According to PBEsol, O substituting for S (next to 5 Ag) in Ba2LaAg5S6 (C2/m) (1 in 12) (remark: doubtful: it relaxed to a cell whose proportions differ from the given one's by over 8%) has a substitution energy of 0.1 eV.
According to HSE06, Ni substituting for Zn in CaZnIn (P31m) (1 in 9) (remark: doubtful: it includes the strain energy of another functional's geometry) has a substitution energy of 0.5 eV.
At the PET-OMAD-S (machine-learned potential) level, the Cd_Ga defect (site 3 of 3) in Ga5InSb6 (P-4m2) (1 out of 10) shows a substitution energy of 0.6 eV.
According to AM05, Ni substituting for Au in Hf4Pt3Au (Pm) (1 in 4) (remark: doubtful: it includes the strain energy of another functional's geometry) has a substitution energy of 0.0 eV.
According to r2SCAN+SOC, Ga substituting for Sn (11-fold site) in Sr3Sn5 (Cmcm) (1 in 20) (remark: doubtful: it includes the strain energy of another functional's geometry) has a substitution energy of 0.1 eV.
According to N12, Mo substituting for Mg in antifluorite Mg2Ge (Fm-3m) (1 in 32) (remark: doubtful: it includes the strain energy of another functional's geometry) has a substitution energy of 2.2 eV.
According to PET-OMat-S (machine-learned potential), Ni substituting for Pt in Rh7Pt (Fm-3m) (1 in 4) has a substitution energy of 0.3 eV.
According to PET-OMat-S (machine-learned potential), the Cu_Mn defect in Ge2MnSc2 (P4/mbm) (1 out of 6) (remark: not the ground state) has a substitution energy of 0.0 eV.
At the PBEsol level, the Si_Ga defect in GaGeLaRh2 (I4mm) (1 out of 5) shows a substitution energy of -0.8 eV.
At the r2SCAN+rVV10 level, the Cl_Se defect in SeSn3Te2 (P-3m1) (1 out of 4) (remark: doubtful: it includes the strain energy of another functional's geometry) shows a substitution energy of 0.1 eV.
According to PET-OMat-S (machine-learned potential), the C_B defect in BIr (P-6m2) (1 out of 18) has a substitution energy of 2.6 eV.
According to PET-OMAD-S (machine-learned potential), the Al_Ga defect (12-fold site) in Ga5IrZr3 (P31m) (1 out of 15) has a substitution energy of -0.2 eV.
At the PBEsol level, the Pb_In defect in ordered In0.5Ga0.5S0.5Se0.5 (P2/m) (1 out of 8) shows a substitution energy of 1.0 eV.
At the PET-OMat-S (machine-learned potential) level, the Pb_Ba defect (site 2 of 3) in Ba5Hf4S13 (I4/mmm) (1 out of 10) shows a substitution energy of 4.1 eV.
At the PBEsol level, the Hf_Sc defect in Ge6Rh7Sc4 (Im-3m) (1 out of 8) shows a substitution energy of 0.3 eV.
According to HSE06, the Lu_Sr defect in LiPSr (P-6m2) (1 out of 8) (remark: doubtful: it includes the strain energy of another functional's geometry) has a substitution energy of 0.5 eV.
At the PET-OMat-S (machine-learned potential) level, the As_Se defect (site 6 of 7) in ordered W0.75Mo0.25S0.25Se1.75 (Pm) (1 out of 14) (remark: doubtful: it includes the strain energy of another functional's geometry) shows a substitution energy of 1.1 eV.
At the MACE-MPA-0+D3(BJ) (machine-learned potential) level, the Se_O defect (4-fold site) in hexagonal La2O3 (1 out of 27) shows a substitution energy of 5.0 eV.
At the PBEsol level, the Zn_Ga defect in Ga2HgPo4 (I-42m) (1 out of 10) shows a substitution energy of 0.3 eV.
At the MACE-MPA-0 (machine-learned potential) level, the Pb_Ga defect in GaN2Zr3 (P63/mmc) (1 out of 6) shows a substitution energy of 0.7 eV.
According to MACE-MPA-0 (machine-learned potential), the Pt_Rh defect in MnRh2S4 (I41/amd) (1 out of 8) has a substitution energy of 0.4 eV.
At the MACE-MPA-0 (machine-learned potential) level, the Mo_Ir defect (site 1 of 2) in FeIr3 (P4/mmm) (1 out of 24) shows a substitution energy of -0.2 eV.
According to PBEsol, the Ti_Pt defect in fluorite-type Al2Pt (1 out of 8) has a substitution energy of 4.7 eV.
At the optB86b-vdW level, the Sc_Cu defect in stannite CdCu2Se4Sn (I-42m) (1 out of 10) (remark: doubtful: it includes the strain energy of another functional's geometry) shows a substitution energy of -1.7 eV.
At the LDA level, the W_Co defect in Co3V (Pm-3m) (1 out of 24) (remark: doubtful: it includes the strain energy of another functional's geometry) shows a substitution energy of 1.2 eV.
At the PET-OMat-S (machine-learned potential) level, the Mn_Co defect (next to 2 Co and 10 Cu) in Co2Cu5Pt (Cmmm) (1 out of 8) shows a substitution energy of -0.5 eV.
At the HSE06 level, the Rh_Au defect in L12 Au3Cu (1 out of 24) (remark: doubtful) shows a substitution energy of 0.1 eV.
According to r2SCAN, the Ti_Hf defect (13-fold site) in Hf4RhZn (P4/mmm) (1 out of 16) has a substitution energy of 0.2 eV.
According to r2SCAN, the Mn_Ir defect (site 1 of 3) in Ir5MgSc6 (C2/m) (1 out of 10) has a substitution energy of 3.2 eV.
According to MS-PBEl, the Ca_Hf defect in HfSi2 (C2/c) (1 out of 10) (remark: doubtful: it includes the strain energy of another functional's geometry) has a substitution energy of 1.8 eV.
At the r2SCAN+rVV10 level, the Sn_Ta defect in LiO3Ta (Cmcm) (1 out of 6) (remark: doubtful: it includes the strain energy of another functional's geometry) shows a substitution energy of 7.0 eV.
At the SevenNet-0 (machine-learned potential) level, Ti substituting for Hf (site 2 of 3) in Hf6C5 (R-3m) (1 in 18) (remark: doubtful: it relaxed to a cell whose proportions differ from the given one's by over 8%) shows a substitution energy of 0.3 eV.